Simulation summary

At the DFT-PBEsol level, O diffusion along the coincidence interface of Ru(0001) with O-terminated α-quartz SiO2(0001) (matched at 13:4 surface cells, rotated by 13.9°, SiO2 strained by -0.9% and -0.9%) (remark: the same calculation in r2SCAN missed its lab check; an idealized interface; some host atoms leave their sites in the lowest form; may depend on the cell's width) shows a migration barrier of the interstitial O (along [2-1-10]) of 2.20 eV and a migration barrier of the interstitial O (along [01-10]) of 2.20 eV. At the RPBE//r2SCAN+rVV10 level, the removal of one surface atom as SiCl3(g) on initially bare Si0.5Ge0.5(100), with buckled dimers (p(2×2)), after adsorbing 9.8 Cl per nm² (1.23 nm² cell) (remark: not checked against measurements; a rebuilt layer, which a real surface needn't reach; an upper bound; one random arrangement of the alloy) shows a removal energy (at the easiest site found, with any ligands taken from the surface) of 0.79 eV. At the HISS level, one C atom replacing Si in the vicinity of the SiO$_2$/4H-SiC(11$\bar{2}$0) interface (2.0 Å into the amorphous SiO2 from interface 2, at a site bonded to 1 C + 3 O) (remark: one site in one model; includes a wider rearrangement of the stack; its depth differs with its charge; the same calculation in HSE06 missed its lab check) shows an effective correlation energy U (charge +1) of 1.69 eV. At the ωB97M-V//ωB97X-D3(BJ) level, the homogeneous gas-phase protolytic reaction between TiI4 and HBr producing TiBrI3 and HI (remark: this method missed its lab check on transition metals' reaction enthalpies) shows a reaction enthalpy at 298 K of -13.0 kJ/mol, a Gibbs energy of reaction at 100 °C and 1 bar of -18.3 kJ/mol, a Gibbs energy of reaction at 200 °C and 1 bar of -19.8 kJ/mol, a Gibbs energy of reaction at 300 °C and 1 bar of -21.3 kJ/mol and a Gibbs energy of reaction at 400 °C and 1 bar of -22.9 kJ/mol. At the DFT (r2SCAN) level, wurtzite GaN with Zn on 8.33% of the cation sites and Zr on 8.33% of the cation sites ((0001) film at -2% biaxial strain, one quasi-random Ga40Zn4Zr4N48 cell, uniform polarization reversal through the layered hexagonal structure) (remark: the same calculation in r2SCAN+rVV10 missed its lab check; real films switch at far lower fields) shows an intrinsic coercive field from the path's steepest slope (forward) of 42.9 MV/cm and an intrinsic coercive field from the path's steepest slope (backward) of 42.0 MV/cm. According to r2SCAN + transition-state theory, interstitial H in amorphous In-Zn oxide (In:Zn = 1:2) (156-atom sample no. 6) (remark: a learned potential made the glass; the activation energy is too high, to judge by measurements) has a log10 of the defect's diffusivity in cm²/s (charge +1, at 100 °C) of -15.6, a log10 of the defect's diffusivity in cm²/s (charge +1, at 200 °C) of -12.5, a log10 of the defect's diffusivity in cm²/s (charge +1, at 300 °C) of -10.4 and a log10 of the defect's diffusivity in cm²/s (charge +1, at 400 °C) of -8.9. According to hybrid DFT (HSE06), Hf on Si's site near the interface of pseudomorphic Si0.75Ge0.25 on Si(001) (2.1 Å into the Si0.75Ge0.25 from interface 1, at a site bonded to 4 Si, Fermi level at the VBM of Si0.75Ge0.25, against hcp Hf and Si) (remark: one site in one model; includes a wider rearrangement of the stack; a hybrid's energy for a metal is a doubtful reference; not checked against measurements) has a formation energy (charge +2) of 3.06 eV. At the hybrid DFT (HSE06) level, an Al atom (bonded to 4 O at 1.74 to 1.84 Å; 2.8 Å from the defect's centre; 2.8 Å into the amorphous Al2O3 from the interface) at an O vacancy (charge +2; 4.3 Å into the amorphous Al2O3 from the interface) in a stack of Al$_2$O$_3$ film on the Si(001) substrate (remark: one small model of the interface; includes a wider rearrangement of the stack; an unsure alignment) shows an intrinsic-atomic-orbital (IAO) charge of Al (ground state) of 1.37 e. According to ωB97M-V/SMD//B3LYP-D4, the breaking by OH⁻ in the presence of N(CH$_3$)$_4$⁺, in water, of the Si-Si bond of an edge SiHF-Si on a ten-atom silicon cage capped with H (a (100)-face cluster model of silicon) (3 further explicit waters, etchant at 1 mol/L, its parts already together, associative path) (remark: this method missed its lab check; no saddle was found, so a constrained structure stands in for it) has an electronic energy of the first transition state relative to the separated reactants (Si-O forms and H transfer) of -33.0 kJ/mol and an electronic energy of the second transition state relative to the separated reactants (Si-Si breaks) of -92.8 kJ/mol. At the PBEsol + Landauer transport level, C_i at the asymmetric Σ27 GB of fcc Ir, (1 $\bar{4}$ 1)/($\bar{1}$1 $\bar{4}$ 5), θ = 35.4° (site ranked 134 of 148 from the most stable by a learned potential, 1.06 solute atoms per nm²) (remark: the same calculation in r2SCAN missed its lab check on pure metals' clean boundaries) shows a specific resistance added to the clean boundary's of 0.009 fΩ m², a specific resistance of 0.620 fΩ m², a mean electron reflection probability (incident from the (1 -4 1) grain) of 56.3 %, a mean electron reflection probability (incident from the (-11 -4 5) grain) of 55.6 % and a Landauer conductance per area of 0.9032 ×10¹⁵ S/m². At the r2SCAN+rVV10 level, a Co atom (bonded to 5 C, and to Cu of the surface; one of 2 alike) of intact adsorbed Co2(CO)8 on bare Cu(111) surface (coverage 1.14 per nm²) (remark: at best metastable, as a reacted form is lower) shows a shortest bond length Co-C of 1.76 Å, a longest bond length Co-C of 1.98 Å, a bond length Co-Cu (to the surface) of 2.65 Å and a height above the adsorbate-free surface's top heavy atom of 2.3 Å. At the PBEsol ΔSCF on r2SCAN+rVV10 geometries level, a Si atom (in SiH3; bonded to 3 H, and to O of the surface) of the adsorbed product of the step O-H* + SiH3(NiPr2) → O-SiH3* + HNiPr2 on amorphous Al2O3 with 7.2 OH per nm² (coverage 0.90 per nm²) (remark: its lab check passed, but had no case like this; one small patch, and a learned potential made the glass; the surface is metastable, as it has a lower form; the product may have lower forms) shows a core-level Si 2p3/2 binding energy (from the vacuum level of the adsorbate-free surface, calibrated to one measured line) of 105.96 eV. According to optB88-vdW//rev-vdW-DF2, the reaction Ru(Me-amd)2(CO)2* → Ru(CH3NC(CH3)NCH2)(Me-amd)(CO)2* + H* on Ru(10-15) precovered with 11.8 H per nm² (1.69 nm² cell, Me-amd: N,N'-dimethylacetamidinate) (remark: the same calculation in rev-vdW-DF2 missed its lab check on clean surfaces' barriers; any barrier to entering the layer is left out) has an energy of the transition state relative to the gas-phase reactant of -2.94 eV. According to r2SCAN on r2SCAN+rVV10 geometries, a free-standing (001) slab of polar orthorhombic (Pca21) Hf$_{0.5}$Zr$_{0.5}$O$_2$ with 6 cation layers (polar axis c, Hf and Zr in alternate planes, 1×2 cell, with 2 × (OH⁻ added on the positive face and H⁺ added on the negative face), doped with 2 Ga for Hf and 1 O vacancy per 53 Å² cell, dopants in the outermost cation layer at the polarization's negative face) (remark: not checked against measurements; includes a lasting rearrangement of the host) has a solution energy (taking up β-Ga2O3 and giving off monoclinic HfO2) of -0.099 eV per Ga. According to PBEsol ΔSCF on r2SCAN+rVV10 geometries, an O atom (in C4H13N2OV; bonded to H and V; accepting 2 H bonds from O) of the adsorbed product of the step O-V(NMe2)3* + H2O → O-V(NMe2)2(OH)* + HNMe2 (earlier: V(NMe2)4 binds at O-H and loses NMe2 as HNMe2) on (101) surface of α-cristobalite SiO$_2$ with a single-silanol density of 4.9 nm⁻² (coverage 0.61 per nm²) (remark: its lab check passed, but had no case like this; the product may have lower forms) has a core-level O 1s binding energy (from the vacuum level of the adsorbate-free surface, calibrated to one measured line) of 537.85 eV and a core-level O 1s binding-energy shift (relative to the substrate's own line) of -0.09 eV. At the PBEsol on rescaled r2SCAN geometries level, a free-standing 0.79 nm thick (10-10) film of NbSi2 in P6222 (11 atomic layers, both faces Si-terminated and cut 0.66 Å above the next Si layer, 300 K, current along [0001]) (remark: not checked against measurements) shows a ballistic conductance per width of 3.97 G₀/nm, a ballistic conductance per cross-sectional area of 0.393 ×10¹⁵ S/m², a ratio to the bulk's ballistic conductance per area of 1.12 and a ratio to the bulk's conductivity (at the same constant relaxation time) of 0.519. At the optB88-vdW//rev-vdW-DF2 level, the reaction Ni(iPr-dad)2* + O* → Ni(CH3CH(CH3)NCHCHNC(CH3)CH3)(iPr-dad)* + OH* on Ni(111) (iPr-dad: 1,4-diisopropyl-1,4-diazabutadiene) (remark: the same calculation in rev-vdW-DF2 missed its lab check) shows an activation barrier from the separately adsorbed reactants of 1.06 eV. At the r2SCAN on HSE06 geometries level, Sn on Hf's site next to interstitial O in monoclinic HfO2 in P21/c (charge +1, spin 1/2, about C1 symmetry, nucleus: O with 1 O at 1.37 Å, 2 Hf at 2.16 to 2.26 Å and 1 Sn at 2.40 Å, 1.37 Å from the atom with the most spin) shows a quadrupole coupling eQVzz/h of ¹⁷O of -15.3 MHz and a net spin on the atom (in its Voronoi cell) of 0.152 electrons. At the DFT (r2SCAN) level, an O atom (bonded to 2 In and 1 Ga; 3.58 Å from the defect) at an O vacancy (charge +2; the missing O was bonded to 3 In; nearest metals In at 2.3 Å, In at 2.6 Å, Ga at 2.9 Å, In at 3.3 Å and Ga at 3.4 Å) in amorphous In-Ga-O with In:Ga = 2:1 (remark: not checked against measurements; a learned potential made the glass; without the cell's charged background, about 0.2 eV higher per unit of positive charge; with the core hole its sign may differ) shows an initial-state O 1s binding-energy shift (relative to its element's mean in the defect-free film) of -0.43 eV and an initial-state O 1s binding-energy shift (relative to the same atom without the defect) of 0.04 eV. According to LDA on r2SCAN+rVV10 geometries, a shorted FeCAP made of (001)-oriented Pca21 Hf$_{0.5}$Zr$_{0.5}$O$_2$ and (111)-oriented, titanium-terminated TiN electrodes (8 cation planes thick, ordered alloy, rock-salt TiN strained to fit the film, abrupt single-domain model, polarization counted from cubic fluorite, with Ta in place of all the outermost cations and 1/2 O added for each outermost cation at its top interface, polarized toward the top interface) (remark: not checked against measurements) has an out-of-plane electric field in the film (negative if it opposes the polarization) of 1.3 MV/cm. According to DFT (LDA), perovskite SrZrO3 with 1 In for Zr and 1 interstitial H in 8 formula units (lowest arrangement found, stress-free, space group P1, pseudocubic axes a ≤ b ≤ c) (remark: not checked against measurements) has a lattice constant a of 4.051 Å, a lattice constant b of 4.068 Å, a lattice constant c of 4.076 Å, a volume per formula unit of 67.16 Å³, a mean bond angle at the anions that join octahedra of 153.2 degrees and a largest deviation of a cell angle from 90° of 0.9 degrees. At the r2SCAN on r2SCAN+rVV10 geometries level, an O atom (bonded to C, and to Mg of the surface; one of 2 alike) of intact adsorbed CoCp(CO)2 on clean MgO(100) (coverage 0.71 per nm²) (remark: less sure, as electrons probably drifted into a level that the hole pulls down) shows a Bader charge of O (with the core hole, counting its charge) of -0.72 e and an adsorbate's gain of Bader electrons with the core hole (which overstates the charge transfer) of 0.14. At the HISS level, antimony on the gallium site in zinc-blende GaP in #216 (net spin 0 μB at charge 0 and 1 μB at charge -1) (remark: such values missed their lab check) shows a relaxation energy (charge 0, from the geometry of charge -1) of 0.35 eV, a Huang Rhys factor (charge 0, from the geometry of charge -1) of 21, an effective phonon energy (charge 0, along the 0/-1 configuration coordinate) of 16 meV, an effective phonon energy (charge -1, along the 0/-1 configuration coordinate) of 9 meV and an emission width at 0 K (hole capture at charge -1) of 0.11 eV. According to r2SCAN-D4//ωB97X-D3(BJ), the vapor-phase conversion of NbI5 to Nb(CH3N(CH3)NH)I4 by protonolysis with (CH3)2NNH2 (byproduct HI) (remark: the same calculation in ωB97M-V missed its lab check on activation energies; part of the path wasn't followed, so the barrier may be higher) has an activation enthalpy at 298 K (from separated reactants, singlet path) of -9.2 kJ/mol.